Computed values

(010)-oriented Cs2Te surface in Pnma, no. 62, 8.6 Å thick film
functional: PET-OMAD-S (machine-learned potential)
γ_surf: 0.19 J/m²

(100)-oriented BaClBr surface in P4/nmm, no. 129, 12.3 Å thick film
functional: DFT (PBEsol)
remark: doubtful: it includes the strain energy of another functional's geometry
γ_surf: 0.29 J/m²

CoF2 in P42/mnm, (100) surface, 9.2 Å film
functional: DFT (PBEsol)
γ_surf: 0.67 J/m²

MgHgZnTe3 in P3m1, (11-20) surface, 6.7 Å film
functional: DFT (PBEsol)
γ_surf: 0.28 J/m²